First-principles data

transition-state theory on rev-vdW-DF2//r2SCAN+rVV10 (no better than guessing on published processes) predicts that the initial uptake of MoOCl4 after the inhibitor bis(dimethylamino)dimethylsilane (100 Pa; a full layer wherever it stays) on pair of bare Mo(110) and, as its reference, amorphous SiO$_{2}$ with 4.1 OH/nm² (precursor at 10 Pa) (remark: this method missed its lab check on sticking probabilities; first steps on ideal surfaces, not a film's selectivity; one patch of a glass that a learned potential made; the slab has a lower form; this approach missed its lab check on selectivity; uptake on Mo(110) is rough) has a base-10 logarithm of the uptake rate on Mo(110) relative to SiO$_{2}$ at 250 °C of 10.2.